Relaxed structures from a DFT study of interstitial H near the interface of Al2O3 on In-terminated InAs(001)

They can include metastable forms and reference structures, such as a clean host or a free molecule. Learned potentials proposed many of the starting structures, and made any amorphous part.

A periodic cell (Al62As40H3In48O104, charge -1), relaxed in r2SCAN:
257
Lattice="12.2171 0 0 0 12.2171 0 -0.1269 -0.2775 28.9809" pbc="T T T"
In 2.984 5.757 0.027
O 8.095 8.011 0.001
O 10.158 9.964 0.004
In 2.647 0.162 0.328
In 12.167 8.997 0.283
In 6.262 8.796 0.53
In 6.037 3.141 0.616
In 8.959 6.152 0.597
In 9.331 11.752 0.693
As 1.384 4.176 1.491
As 4.447 7.343 1.701
As 1.495 10.549 1.839
As 10.766 1.324 1.925
As 4.392 1.5 1.852
As 10.746 7.493 1.953
As 7.413 10.619 2.006
As 7.557 4.602 2.144
In 0.06 5.809 3.195
In 2.875 3.007 3.341
In 3.048 8.989 3.28
In 9.115 9.025 3.338
In 5.902 -0.021 3.423
In 9.163 2.922 3.355
In 5.937 6.068 3.519
In 0.056 12.048 3.473
As 1.505 7.427 4.799
As 7.577 1.42 4.881
As 10.716 4.433 4.872
As 4.426 4.458 4.946
As 7.574 7.576 4.934
As 4.5 10.525 4.905
As 10.635 10.54 4.909
As 1.509 1.427 4.965
In 9.129 5.973 6.345
In 6.043 2.946 6.405
In 12.181 8.949 6.351
In 3.013 12.072 6.437
In 9.097 12.083 6.407
In 12.162 2.918 6.457
In 2.974 6.02 6.479
In 6.088 9.093 6.464
As 7.593 4.479 7.908
As 10.639 7.465 7.931
As 1.46 10.523 7.899
As 4.558 1.382 7.952
As 10.612 1.393 7.95
As 1.463 4.447 7.99
As 4.585 7.517 7.963
As 7.599 10.599 8.013
In 9.092 2.949 9.446
In 3.071 9.093 9.424
In 12.15 12.05 9.423
In 6.078 -0.084 9.544
In 3.016 2.905 9.465
In 12.11 5.925 9.506
In 6.09 5.967 9.503
In 9.128 9.003 9.471
As 1.553 7.483 10.836
As 1.452 1.369 10.967
As 7.6 1.486 11.046
As 4.574 4.379 11.005
As 7.617 7.487 11.04
As 10.66 10.545 10.984
As 4.523 10.615 11.041
As 10.599 4.38 11.074
In 3.002 5.958 12.403
In 0.111 9.021 12.361
In 9.164 -0.074 12.482
In 6.076 9.051 12.531
In 2.997 -0.04 12.567
In 12.147 2.813 12.567
In 9.129 5.972 12.618
In 6.062 2.925 12.669
As 10.933 7.443 13.847
As 4.417 7.531 13.912
As 7.536 10.734 13.938
As 1.488 4.421 13.969
As 1.472 10.575 14.009
As 10.717 1.248 14.207
As 4.478 1.416 14.225
As 7.508 4.538 14.229
In 9.226 9.06 14.976
H 8.062 7.737 15.196
In 8.837 2.604 15.402
In 0.03 5.899 15.54
In 3.212 3.306 15.566
In 5.745 6.03 15.629
In 2.972 9.127 15.579
In 12.041 11.665 15.744
In 5.9 11.92 15.713
O 7.259 1.33 16.006
O 10.956 9.917 16.134
O 4.798 10.097 16.118
O 4.043 5.027 16.541
O 10.949 5.024 16.784
O 1.47 6.738 16.883
O 6.498 7.569 16.905
O 3.895 7.702 17.13
Al 5.261 8.781 17.201
O 1.198 0.047 17.274
O 9.661 7.581 17.33
O 2.415 2.583 17.364
O 8.568 9.72 17.397
O 8.96 2.624 17.459
O 1.77 9.619 17.52
Al 3.065 6.144 17.611
Al 9.825 5.874 17.737
Al 7.989 8.037 17.679
Al 10.543 9.186 17.678
Al 7.325 1.339 17.776
O 11.495 1.797 17.822
O 6.064 0.074 17.928
O 8.18 5.273 17.889
Al 0.957 1.66 17.977
Al 1.254 8.057 18.065
Al 1.893 11.129 18.445
O 8.711 0.439 18.482
Al 8.237 3.723 18.622
O 11.805 8.248 18.568
O 5.859 9.641 18.578
Al 8.779 10.949 18.629
Al 10.036 1.724 18.756
O 6.749 2.745 18.76
O 10.539 10.622 18.832
O 3.498 11.458 18.885
Al 2.951 3.14 18.973
O 2.601 4.867 18.954
Al 5.171 11.228 18.989
O 2.431 7.323 19.194
O 5.524 5.103 19.432
O 7.648 7.665 19.381
O 10.081 5.965 19.495
O 1.605 2.165 19.639
O 9.247 3.015 19.896
Al 6.39 6.478 19.899
O 0.852 11.593 19.934
O 8.091 10.211 20.01
O 4.248 2.618 20.074
Al 5.808 3.515 20.05
Al 6.611 9.162 20.228
Al 11.266 11.461 20.221
O 10.668 0.912 20.344
O 5.292 7.826 20.263
Al 11.601 7.855 20.313
Al 1.937 5.716 20.412
O 0.233 6.216 20.396
Al 3.568 7.928 20.429
O 11.555 3.424 20.578
Al 11.131 5.077 20.604
Al 9.052 6.656 20.84
O 5.595 10.771 20.769
O 9.934 8.178 20.982
O 0.525 8.824 21.044
Al 0.871 2.85 21.089
O 3.085 9.45 21.122
O 7.462 6.053 21.25
Al 10.117 2.377 21.405
O 3.13 6.542 21.415
Al 1.532 0.004 21.496
Al 8.963 9.738 21.497
O 3.3 0.072 21.633
O 5.944 1.07 21.646
Al 4.245 1.614 21.62
O 6.719 3.559 21.569
O 1.717 4.301 21.62
O 10.588 10.583 21.619
O 10.067 5.536 21.909
O 7.384 8.773 21.945
Al 4.118 10.63 21.915
O 0.824 1.47 22.172
Al 1.611 9.393 22.221
Al 6.593 11.736 22.282
O 8.776 1.647 22.354
O 8.25 11.139 22.406
Al 7.084 2.158 22.615
O 0.837 11.01 22.55
Al 7.072 5.116 22.701
O 3.828 2.669 22.893
Al 4.055 6.4 22.882
O 10.927 3.014 23.019
O 5.268 5.128 22.955
O 4.842 7.909 23.088
Al 11.42 10.769 23.195
O 5.337 10.948 23.191
Al 1.502 4.69 23.406
Al 6.534 8.139 23.375
Al 8.97 0.187 23.482
O 8.431 4.319 23.542
O 0.085 5.678 23.482
O 1.474 8.236 23.524
O 3.013 10.275 23.525
O 10.834 0.234 23.575
Al 10.352 4.917 23.622
Al 12.04 1.749 23.71
O 7.141 0.588 23.803
Al 4.774 3.692 23.889
O 7.187 6.586 23.948
O 2.88 5.673 24.007
Al 12.102 7.409 24.057
O 6.347 2.845 24.183
O 11.401 9.307 24.217
O 1.089 3.234 24.307
O 10.391 6.701 24.39
Al 4.171 11.274 24.44
Al 2.342 9.112 24.857
O 4.408 0.658 25.04
O 6.53 9.047 24.962
O 8.875 11.33 24.978
Al 8.221 3.624 25.158
O 0.544 1.019 25.282
Al 6.463 1.256 25.361
O 9.949 4.18 25.416
O 4.42 4.395 25.493
O 3.363 7.878 25.611
Al 7.438 10.439 25.552
Al 3.604 6.043 25.692
Al 7.083 6.36 25.724
O 0.552 7.678 25.774
O 4.216 10.203 25.796
O 1.348 10.31 25.763
O 8.129 2.011 25.944
Al 1.305 2.554 25.913
Al 4.999 8.524 26.039
Al 10.141 6.789 26.094
Al 11.912 9.305 26.054
O 7.101 4.614 26.174
O 5.418 6.775 26.211
O 6.434 11.736 26.246
O 11.286 10.981 26.399
Al 0.6 11.838 26.384
O 8.462 7.069 26.52
Al 4.042 1.323 26.634
Al 9.61 11.215 26.59
O 5.576 2.185 26.713
O 2.707 2.3 26.817
Al 5.518 3.963 26.785
Al 10.859 4.05 26.904
O 2.362 5.643 26.907
O 10.561 8.337 26.858
O 11.375 5.748 26.969
O 8.362 9.971 26.972
O 0.185 3.229 27.067
Al 0.796 6.515 27.107
Al 5.104 10.953 27.135
Al 8.667 1.826 27.669
O 5.47 9.315 27.677
O 4.032 -0.07 27.786
O 9.384 0.219 27.778
Al 9.045 8.604 27.831
H 0.474 9.44 27.764
O 0.897 0.341 28.009
O 10.07 2.873 27.964
H 9.196 5.098 28.087
O 4.909 4.331 28.388
In 11.967 2.073 28.832
O 1.095 6.991 28.753
O 7.468 1.801 28.879

A periodic cell (Al62As40H3In48O104, charge -1), relaxed in r2SCAN:
257
Lattice="12.2171 0 0 0 12.2171 0 -0.1269 -0.2775 28.9809" pbc="T T T"
In 3.299 5.475 0.029
O 9.901 9.6 -0.002
In 2.673 0.133 0.327
In 11.896 9.12 0.485
In 8.929 6.147 0.587
In 6.332 8.825 0.557
H 11.546 11.271 0.576
In 9.685 11.622 0.638
In 6.129 3.074 0.694
As 1.408 4.226 1.469
As 4.469 7.363 1.67
As 1.54 10.519 1.848
As 4.406 1.478 1.865
As 10.71 1.465 1.949
As 7.562 10.683 1.93
As 10.651 7.438 2.093
As 7.55 4.635 2.193
In 2.886 3.021 3.339
In 0.084 5.834 3.264
In 3.102 8.997 3.284
In 9.183 3.021 3.429
In 9.064 9.053 3.425
In 0.055 12.117 3.382
In 5.982 12.158 3.391
In 5.91 6.108 3.526
As 1.537 7.466 4.819
As 7.585 1.445 4.879
As 4.545 10.537 4.907
As 10.662 10.594 4.888
As 1.505 1.438 4.95
As 4.424 4.473 4.955
As 10.747 4.475 4.955
As 7.539 7.579 4.99
In 12.18 8.989 6.339
In 6.038 2.947 6.403
In 9.128 6.005 6.386
In 3.025 12.085 6.407
In 9.104 12.105 6.397
In 12.171 2.904 6.483
In 2.966 6.022 6.494
In 6.07 9.104 6.511
As 7.583 4.48 7.917
As 10.641 7.509 7.941
As 1.465 10.55 7.892
As 4.544 1.393 7.953
As 10.6 1.402 7.972
As 1.453 4.454 8.006
As 4.559 7.523 7.993
As 7.599 10.626 8.016
In 3.036 9.102 9.435
In 12.145 12.058 9.422
In 6.062 -0.074 9.54
In 3.001 2.909 9.467
In 9.072 2.953 9.465
In 12.089 5.936 9.499
In 6.072 5.961 9.502
In 9.111 9.026 9.47
As 1.511 7.493 10.849
As 1.43 1.385 10.974
As 4.55 4.382 11.008
As 7.601 7.49 11.025
As 4.499 10.627 11.039
As 10.64 10.561 10.977
As 7.573 1.485 11.063
As 10.576 4.402 11.086
In 2.965 5.955 12.391
In 0.046 9.016 12.36
In 9.122 -0.101 12.481
In 6.028 9.023 12.499
In 2.974 -0.026 12.562
In 12.111 2.819 12.569
In 9.11 5.997 12.623
In 6.024 2.927 12.668
As 4.386 7.51 13.906
As 10.846 7.512 13.901
As 7.499 10.675 13.931
As 1.447 4.436 13.972
As 1.421 10.586 13.975
As 10.663 1.243 14.198
As 4.462 1.402 14.232
As 7.471 4.551 14.215
In 9.21 9.159 15.14
In 8.785 2.609 15.381
In 3.18 3.295 15.54
In 0.006 5.947 15.526
In 2.929 9.138 15.515
In 5.713 6.007 15.635
H 8.234 7.72 15.626
In 12.007 11.678 15.716
In 5.892 11.883 15.715
O 7.212 1.335 16.002
O 4.733 10.093 16.108
O 11.001 9.903 16.247
O 4.002 5.016 16.527
O 10.87 5.119 16.737
O 6.38 7.554 16.907
O 1.384 6.706 16.989
O 3.769 7.706 17.128
O 1.175 0.073 17.218
Al 5.157 8.769 17.204
O 8.299 9.818 17.245
O 2.375 2.608 17.347
O 8.935 2.671 17.43
O 1.738 9.626 17.477
Al 3.027 6.108 17.606
O 9.733 7.729 17.581
Al 7.945 8.08 17.566
Al 9.783 5.953 17.734
Al 7.263 1.36 17.77
O 11.457 1.794 17.8
O 8.138 5.335 17.82
Al 10.733 9.194 17.832
O 6.015 0.078 17.935
Al 0.923 1.676 17.943
Al 1.328 8.07 18.125
O 8.66 0.464 18.445
Al 1.851 11.145 18.377
Al 8.663 10.955 18.518
Al 8.209 3.782 18.577
O 5.7 9.634 18.591
Al 9.981 1.757 18.716
O 6.721 2.789 18.729
O 10.427 10.665 18.78
O 11.985 8.445 18.891
O 3.422 11.495 18.892
Al 2.927 3.129 18.965
O 2.596 4.863 18.96
Al 5.095 11.243 18.988
O 2.43 7.341 19.294
O 7.549 7.713 19.288
O 5.5 5.124 19.416
O 10.022 5.891 19.476
O 1.592 2.12 19.612
O 9.21 3.054 19.866
Al 6.374 6.502 19.868
O 8.029 10.216 19.937
O 0.774 11.541 19.86
Al 5.783 3.539 20.036
O 4.227 2.629 20.068
Al 11.182 11.513 20.138
Al 6.559 9.156 20.176
O 10.605 0.938 20.306
O 0.224 6.164 20.32
O 5.26 7.817 20.322
Al 1.933 5.684 20.434
O 11.555 3.378 20.496
Al 11.127 5.021 20.517
Al 11.617 7.806 20.535
Al 3.556 7.903 20.545
O 5.532 10.781 20.755
Al 9.067 6.592 20.851
O 9.878 8.147 20.949
Al 0.848 2.804 21.064
O 7.456 6.052 21.216
O 2.964 9.425 21.194
Al 1.522 -0.039 21.399
Al 10.089 2.394 21.374
Al 8.916 9.728 21.415
O 3.088 6.502 21.497
O 10.589 10.536 21.497
O 3.28 0.085 21.591
O 5.914 1.077 21.638
Al 4.217 1.636 21.623
O 6.688 3.571 21.556
O 1.728 4.234 21.594
O 10.108 5.485 21.86
O 0.288 8.291 21.908
O 7.341 8.798 21.91
Al 4.066 10.649 21.916
O 0.816 1.407 22.123
Al 6.581 11.729 22.231
O 8.758 1.667 22.335
O 8.261 11.158 22.326
O 0.824 10.947 22.427
Al 1.636 9.347 22.456
Al 7.061 2.165 22.598
Al 7.068 5.115 22.689
O 3.797 2.696 22.901
O 10.967 2.989 22.95
O 5.264 5.138 22.994
Al 4.025 6.393 22.964
O 4.806 7.914 23.111
Al 11.403 10.779 23.069
O 5.346 10.922 23.163
Al 6.514 8.137 23.344
Al 8.961 0.189 23.439
Al 1.546 4.601 23.396
O 0.158 5.618 23.397
O 10.832 0.222 23.491
O 8.434 4.306 23.515
Al 10.464 4.935 23.571
O 2.991 10.408 23.56
Al 12.057 1.711 23.673
O 7.14 0.56 23.766
Al 0.026 7.436 23.776
O 1.774 8.24 23.774
Al 4.76 3.697 23.917
O 7.21 6.596 23.904
O 2.887 5.596 24.091
O 11.47 9.391 24.128
O 6.308 2.812 24.157
O 10.469 6.718 24.224
O 1.086 3.15 24.287
Al 4.235 11.312 24.43
O 6.525 9.034 24.938
O 8.9 11.305 24.92
O 4.434 0.688 25.022
Al 2.584 9.201 25.039
Al 8.349 3.608 25.129
O 0.556 0.937 25.267
Al 6.479 1.261 25.314
O 10.071 4.162 25.338
Al 7.441 10.435 25.484
O 4.466 4.394 25.559
O 0.392 7.573 25.636
Al 7.2 6.322 25.681
Al 3.607 6.007 25.784
O 3.457 7.828 25.775
O 4.183 10.168 25.762
O 8.182 1.976 25.868
Al 1.313 2.479 25.902
Al 10.383 6.852 25.949
Al 11.916 9.273 25.864
O 1.372 10.199 25.952
O 7.21 4.576 26.142
Al 5.111 8.451 26.104
O 5.567 6.733 26.247
O 6.411 11.705 26.175
O 8.649 6.996 26.392
Al 0.614 11.794 26.427
O 11.322 10.91 26.458
Al 9.623 11.123 26.535
Al 4.083 1.334 26.629
O 5.632 2.162 26.697
O 10.589 8.425 26.748
O 2.751 2.324 26.778
Al 5.644 3.932 26.773
Al 10.924 4.052 26.87
O 8.349 9.897 26.875
O 11.429 5.746 26.99
O 0.238 3.209 27.058
O 2.376 5.734 27.081
Al 0.792 6.656 27.106
Al 5.106 10.935 27.11
Al 8.716 1.762 27.605
Al 8.957 8.424 27.64
O 9.382 0.131 27.725
O 5.492 9.328 27.681
O 4.044 -0.078 27.756
O 10.115 2.816 27.857
O 0.951 0.369 27.997
H 9.305 5.013 28.168
O 5.014 4.263 28.389
O 0.886 7.724 28.436
O 7.782 7.526 28.731
O 7.513 1.854 28.795
In 11.972 2.069 28.827

A periodic cell (Al62As40H3In48O104, charge -1), relaxed in r2SCAN:
257
Lattice="12.2171 0 0 0 12.2171 0 -0.1269 -0.2775 28.9809" pbc="T T T"
In 3.304 5.515 0.064
In 2.599 0.393 0.314
In 6.354 8.8 0.535
In 11.989 9.102 0.527
In 9.01 6.178 0.626
H 1.706 1.979 0.688
In 6.186 3.042 0.664
In 9.29 11.865 0.656
As 1.349 4.413 1.528
As 4.477 7.399 1.668
As 1.507 10.67 1.765
As 10.751 1.435 1.871
As 4.495 1.489 1.902
As 7.443 10.67 2.012
As 10.661 7.522 2.13
As 7.564 4.649 2.163
In 3.041 9.079 3.214
In 2.893 3.082 3.253
In 0.177 6.001 3.313
In 9.207 3.018 3.383
In 9.068 9.124 3.449
In 0.036 12.138 3.415
In 5.989 0.039 3.493
In 5.912 6.109 3.524
As 1.507 1.507 4.908
As 7.635 1.507 4.929
As 4.402 4.504 4.949
As 10.764 4.534 4.879
As 1.566 7.603 4.885
As 4.499 10.582 4.883
As 10.645 10.649 4.931
As 7.53 7.612 4.97
In 6.031 3.007 6.409
In 12.165 2.971 6.447
In 9.128 6.022 6.353
In 12.171 9.07 6.396
In 2.991 12.14 6.394
In 9.107 -0.061 6.46
In 2.981 6.072 6.503
In 6.033 9.133 6.483
As 4.525 1.437 7.937
As 7.578 4.535 7.918
As 10.618 7.539 7.929
As 1.458 10.625 7.927
As 10.616 1.477 7.982
As 1.437 4.512 7.997
As 4.554 7.571 8.012
As 7.558 10.654 8.009
In 12.134 -0.089 9.452
In 6.021 -0.041 9.538
In 2.977 2.949 9.459
In 9.059 3.004 9.47
In 6.069 6.005 9.516
In 12.072 5.989 9.508
In 3.019 9.143 9.453
In 9.082 9.054 9.463
As 1.48 7.551 10.872
As 1.426 1.435 10.999
As 7.539 1.525 11.045
As 4.529 4.421 11.001
As 7.589 7.528 11.046
As 10.612 10.601 10.962
As 10.557 4.454 11.092
As 4.467 10.67 11.062
In 2.937 5.985 12.389
In 0.038 9.109 12.393
In 9.086 -0.064 12.459
In 6.001 9.058 12.505
In 2.912 -0.024 12.609
In 12.08 2.86 12.574
In 5.991 2.955 12.667
In 9.094 6.034 12.652
As 4.355 7.542 13.908
As 10.845 7.558 13.9
As 7.482 10.708 13.931
As 1.452 4.436 13.976
As 1.312 10.692 14.07
As 10.602 1.289 14.175
As 4.441 1.415 14.243
As 7.429 4.577 14.22
In 9.195 9.19 15.14
In 8.737 2.642 15.397
In -0.006 5.95 15.496
In 2.89 9.176 15.493
In 3.147 3.274 15.586
In 5.655 6.012 15.642
H 8.192 7.76 15.6
In 5.863 11.884 15.71
In 11.876 11.85 15.896
O 7.184 1.357 16.069
O 4.703 10.092 16.14
O 10.963 9.96 16.268
O 3.981 4.992 16.544
O 10.777 5.125 16.612
O 6.363 7.535 16.922
O 1.346 6.636 17.012
O 3.755 7.658 17.107
O 1.335 0.028 17.183
Al 5.122 8.739 17.206
O 8.245 9.827 17.249
O 2.326 2.604 17.391
O 9.087 2.724 17.425
O 1.723 9.553 17.445
Al 3.004 6.071 17.632
O 9.7 7.723 17.554
Al 7.915 8.094 17.568
O 11.465 1.389 17.655
Al 9.72 5.932 17.661
Al 7.187 1.291 17.822
O 8.084 5.288 17.804
Al 10.724 9.17 17.82
O 5.964 0.027 17.973
Al 0.949 1.572 17.972
Al 1.301 8.014 18.121
Al 1.876 11.057 18.343
O 8.64 0.454 18.433
Al 8.643 10.938 18.527
Al 10.025 1.71 18.636
Al 8.233 3.741 18.571
O 5.702 9.568 18.608
O 6.743 2.752 18.745
O 10.394 10.623 18.784
O 11.97 8.433 18.896
Al 2.848 3.069 19.046
O 2.585 4.814 18.993
Al 5.087 11.162 19.024
O 3.411 11.358 18.976
O 2.432 7.301 19.268
O 7.569 7.67 19.304
O 5.493 5.08 19.428
O 9.975 5.851 19.401
O 1.565 1.967 19.647
O 0.777 11.428 19.807
O 9.193 2.965 19.879
O 11.698 3.452 19.901
Al 6.371 6.457 19.86
Al 5.773 3.499 20.047
O 8.024 10.186 19.952
O 4.213 2.587 20.099
Al 11.206 11.437 20.112
O 10.63 0.876 20.237
Al 6.56 9.107 20.201
O 0.195 6.179 20.307
O 5.26 7.761 20.335
Al 11.124 4.972 20.386
Al 1.868 5.602 20.441
Al 3.547 7.831 20.527
Al 11.619 7.794 20.553
Al 9.053 6.575 20.768
O 5.559 10.711 20.782
O 9.876 8.119 20.947
Al 0.569 2.716 21.053
O 7.456 6.042 21.223
O 2.985 9.347 21.219
Al 1.612 -0.144 21.3
Al 9.978 2.21 21.29
Al 8.917 9.7 21.426
O 3.039 6.443 21.489
O 10.605 10.49 21.488
O 3.356 -0.012 21.603
O 5.93 1.033 21.636
Al 4.21 1.582 21.645
O 6.693 3.545 21.57
O 1.571 4.159 21.57
O 10.139 5.469 21.784
O 0.297 8.244 21.943
O 7.341 8.782 21.946
Al 4.104 10.555 21.945
O 0.989 1.278 22.056
Al 6.589 11.684 22.246
O 8.286 11.157 22.333
O 8.769 1.68 22.445
O 11.291 2.742 22.369
O 0.868 10.877 22.385
Al 1.672 9.283 22.483
Al 7.033 2.129 22.605
Al 7.048 5.139 22.699
O 3.866 2.643 22.95
O 5.24 5.143 22.962
Al 3.975 6.372 22.96
Al 11.449 10.724 23.042
O 4.788 7.888 23.109
O 5.378 10.862 23.192
Al 1.392 4.546 23.329
O 0.035 5.616 23.44
Al 6.494 8.141 23.393
Al 8.965 0.151 23.49
O 10.853 0.168 23.461
Al -0.035 1.553 23.51
O 8.488 4.422 23.489
Al 10.326 5.181 23.57
O 3.029 10.335 23.585
O 7.124 0.544 23.785
Al 0.01 7.456 23.768
O 1.808 8.162 23.808
Al 4.793 3.714 23.918
O 2.778 5.501 24.029
O 7.173 6.603 23.986
O 11.523 9.328 24.112
O 6.39 2.874 24.162
O 0.953 3.083 24.203
O 10.383 6.845 24.264
Al 4.265 11.273 24.451
O 4.504 0.658 25.027
Al 2.687 9.117 25.038
O 6.54 9.058 24.983
O 8.903 11.31 24.97
O 0.72 0.796 25.079
Al 8.335 3.615 25.067
O 10.123 4.096 25.198
Al 6.495 1.26 25.337
O 4.534 4.546 25.532
O 0.336 7.483 25.649
Al 7.457 10.445 25.567
Al 3.358 5.899 25.709
O 3.598 7.697 25.741
O 8.194 1.989 25.846
Al 1.303 2.373 25.78
Al 7.317 6.393 25.787
O 4.185 10.135 25.804
Al 11.971 9.237 25.858
O 1.423 10.064 25.934
Al 10.448 6.904 26.015
O 7.282 4.608 26.146
Al 5.206 8.414 26.226
O 6.427 11.722 26.244
O 11.359 10.895 26.276
Al 0.685 11.696 26.271
O 8.755 7.074 26.508
Al 4.099 1.395 26.588
O 2.785 2.417 26.582
O 5.881 6.868 26.623
Al 9.698 11.136 26.576
O 5.641 2.254 26.659
Al 5.678 4.047 26.779
Al 10.945 3.978 26.76
O 0.209 3.059 26.944
O 10.724 8.437 26.904
O 8.406 9.934 26.942
O 11.396 5.672 26.993
O 2.276 5.647 27.07
Al 5.065 10.99 27.145
Al 0.735 6.583 27.153
Al 8.741 1.804 27.571
O 4.016 0.02 27.738
O 9.487 0.209 27.693
O 0.915 0.249 27.8
O 10.084 2.897 27.841
Al 9.123 8.568 27.772
O 5.494 9.411 27.75
H 9.198 5.045 28.175
O 5.011 4.266 28.4
O 0.915 7.608 28.499
In 12.055 1.961 28.743
O 7.547 1.693 28.798
O 10.073 9.807 28.904
O 8.064 7.77 28.971
